Q: What does r2SCAN molecular dynamics give for the recoil ejection of N from the surface of initially bare Cu(110), then modified (added N: 8.4 per nm²) (kick along the outward normal to the N atom, which has 4 N-Cu bonds to the surface and is outermost, 0.72 nm² cell at 0 K, one trajectory after a recoil of 6.308 eV)?
A: The force pulling the N back (at 81.39 fs) is 0.10 eV/Å.